compound	system	functional	mean Bader charge (added F bonded to 1 Hf) [e]	mean F-Hf bond length (added F bonded to 1 Hf) [Å]
hydroxylated monoclinic HfO2(001) with 7.6 μ-OH per nm², after adsorbing 3.8 HF/nm²	simulation cell with a 1.05 nm² cross-section parallel to the surface	r2SCAN+rVV10	-0.77	1.991